DFT results

## the reaction cyclo[CH2CH2CH2CH2CH2]* → cyclo[CH2CH2CH2CH2CH]* + H* on Si-terminated ZrSi2(021) (axes c < a < b)
harmonic transition-state theory on rev-vdW-DF2 results
remark: this method missed its lab check on barriers; the barrier may be too low, as DFT didn't follow the whole path
log10 of the forward rate constant in s⁻¹ (200 °C): 0.6
log10 of the forward rate constant in s⁻¹ (300 °C): 2.5
log10 of the forward rate constant in s⁻¹ (400 °C): 3.8
log10 of the backward rate constant in s⁻¹ (300 °C, per site at unit coverages): -4.0
log10 of the reaction probability per collision from the gas (300 °C): -10.1

## pseudomorphic V/Ru(0001)
rev-vdW-DF2 results
remark: the same calculation in r2SCAN+rVV10 missed its lab check on wetting
energy per atom to add monolayer 1 from the unstrained bulk metal (negative if it wets): 0.07 eV
energy per atom to add monolayer 2 from the unstrained bulk metal: -0.15 eV
energy per atom to add monolayer 3 from the unstrained bulk metal: 0.08 eV
change in surface energy from the first monolayer, against the bulk metal: 0.18 J/m²

## P1 Ti2 (space group P-62m)
optB88-vdW//rev-vdW-DF2 results
remark: not checked against measurements
harmonic free energy of formation at 200 °C (from solid Ti and black phosphorus): -1.047 eV/atom
harmonic free energy of formation at 300 °C (from solid Ti and black phosphorus): -1.042 eV/atom
harmonic free energy of formation at 400 °C (from solid Ti and black phosphorus): -1.037 eV/atom

## process S(O)2(OH)(OOH) + Si(OH)2(GeH3)2 → H2SO4 + Si(OH)2(GeH3)(OGeH3) in the aqueous phase, 1 M undissociated species in pure water, implicit solvent only
ωB97M-V/C-PCM//B3LYP-D4 results
remark: checked against only a few measurements
Gibbs energy of reaction at 25 °C: -488.6 kJ/mol

## reconstructed bare β-Ga2O3(010) after substitution of F for O (7.3 O sites per nm², 2 F per site), reaction O(surface) + F2(g) → 2 F(surface) + 1/2 O2(g), 1.37 nm^2 surface supercell
RPBE//r²SCAN+rVV10 results
remark: not checked against measurements; a rebuilt layer, which a real surface needn't reach
mean reaction energy (from zero up to this coverage): -4.29 eV

## aqueous half-reaction [MoOF3(H2O)2] + H⁺ + e⁻ ⇌ [MoF3(OH)(H2O)2]
LC-ωPBE-D3(BJ)/SMD//B3LYP-D4 with no outer waters results
remark: the same calculation in ωB97M-V/SMD missed its lab check; the method's mean absolute error on like measurements is 0.44 V
standard reduction potential vs SHE: -0.10 V

## bare TiN(100) slab, reaction Ru(chd)(CO)3 → Ru(chd)(CO)2* + CO* (Ru(chd)(CO)3 = tricarbonyl(1,3-cyclohexadiene)ruthenium) at a full inhibitor layer of butanal (bound by butanal → C4H7O* + ½ H2; 5.6 per nm²), simulation cell cross-section 1.78 nm²
rev-vdW-DF2//r²SCAN+rVV10 results
remark: not checked against measurements; a structure isn't fully relaxed; from a constrained structure, not a true saddle; its electronic state is in doubt
activation barrier (from the adsorbed state): 5.64 eV

## wurtzite Zn0.67Mg0.33O:Y with 4.17% cation-site substitution and 2.08% of cation sites vacant for charge compensation, σ = 0, single SQS configuration, Zn29Mg16Y2O48
DFT (LDA) results
remark: the same calculation in r2SCAN+rVV10 missed its lab check
optical permittivity perpendicular to c: 3.94
optical permittivity along c: 4.02

## an isolated pair of neutral O and Ge atoms, lowest electronic state found, spin-unrestricted
scalar-relativistic r²SCAN results
expectation value of S² (0.15 Å apart): 2.00
expectation value of S² (0.2 Å apart): 2.00
expectation value of S² (0.25 Å apart): 2.00
expectation value of S² (0.3 Å apart): 0.00
expectation value of S² (0.35 Å apart): 0.00
expectation value of S² (0.4 Å apart): 0.00

## [Ga(H2O)6]3+ = [Ga(OH)(H2O)5]2+ + H+ (aqueous)
DLPNO-CCSD(T)/CBS//B3LYP-D4 plus ωB97M-V/SMD solvation with no outer waters and a literature proton hydration energy results
remark: the same calculation in ωB97M-V/SMD missed its lab check; the method's mean absolute error on like measurements is 4.4 log units
pKa at 25 °C: -3.9

## AlMe3 adsorbed on bare bixbyite Y2O3(111), coverage 0.52 per nm², intact
rev-vdW-DF2//r²SCAN+rVV10 results
remark: not checked against measurements
adsorption energy (against half a free Al2Me6 molecule): -2.11 eV

## N on O's site in amorphous In-Ga-Zn oxide (In:Ga:Zn = 1:4:1), at an O site originally bonded to Ga at 1.87 Å, Ga at 2.10 Å, In at 2.18 Å
hybrid DFT (HSE06) results
remark: a learned potential made the glass; not checked against measurements, and a related check on crystals missed; a single hole may be bound too weakly; one site in one model
transition level below conduction band (+1/0): 1.54 eV
transition level below conduction band (0/-1): 0.35 eV
transition level above valence band (+1/0): 1.33 eV
transition level above valence band (0/-1): 2.52 eV

## amorphous 4:1:1 indium-gallium-zinc oxide, Zn atom (bonded to 5 O; 3.68 Å from the defect) at interstitial H (charge +1; as a hydroxyl; nearest metals Ga at 2.4 Å, In at 2.6 Å, In at 2.6 Å, In at 2.9 Å and Ga at 3.2 Å)
DFT (r2SCAN) results
remark: not checked against measurements; a learned potential made the glass; without the cell's charged background, about 0.2 eV higher per unit of positive charge; with the core hole its sign may differ
initial-state Zn 1s binding-energy shift (relative to its element's mean in the defect-free film): -0.12 eV
initial-state Zn 1s binding-energy shift (relative to the same atom without the defect): 0.00 eV

## Al (space group Fm-3m), cleavage through a sheet of Os on Al sites in the (111) plane, 3.63 Os per nm² or 1 per 4 primitive cells of the plane, neutral cell, cut between atomic planes 2.30 Å apart
DFT (r2SCAN) results
traction (at a rigid opening of 0.25 Å): 13.9 GPa
traction (at a rigid opening of 0.45 Å): 17.4 GPa
traction (at a rigid opening of 0.51 Å): 17.6 GPa
traction (at a rigid opening of 0.65 Å): 16.8 GPa
traction (at a rigid opening of 0.9 Å): 13.4 GPa
traction (at a rigid opening of 1.4 Å): 7.31 GPa

## amorphous 10:1:1 indium-gallium-zinc oxide, O atom (neighbours Ga at 2.05 Å (which has 6 O), In at 2.13 Å (6 O), In at 2.15 Å (5 O), In at 2.19 Å (6 O)), defect-free, melt-quenched sample 3, broadened by 1 eV, energy scale aligned to the experimental peak of ZnO
LAK with a full core hole on r²SCAN geometries results
remark: such values missed their lab check; a learned potential made the glass
onset of the O K-edge absorption (where the cross-section reaches 0.25 Mb): 531.94 eV
centroid of the O K-edge absorption (over 528 to 548 eV): 538.54 eV
peak energy of the O K-edge absorption (1st of 3 peaks): 533.4 eV
peak energy of the O K-edge absorption (2nd of 3 peaks): 535.7 eV
peak energy of the O K-edge absorption (3rd of 3 peaks): 539.4 eV

## gas-phase ion-pair formation e⁻ + GaMe2Et → GaMeEt⁺ + CH3⁻ + e⁻
r²SCAN-D4//ωB97X-D3(BJ) results
remark: not checked against measurements
thermochemical threshold energy at 0 K: 9.02 eV